Calculated properties

| Formula | Symmetry | Theory | Remark | E_mix (ref. CdHgZn2Se4 and CdHgMg2Se4, both Pmm2) [meV atom⁻¹] |
|---|---|---|---|---|
| CdHgMgZnSe4 | Aem2 | DFT (r2SCAN) | doubtful: it includes the strain energy of another functional's geometry | 0.796 |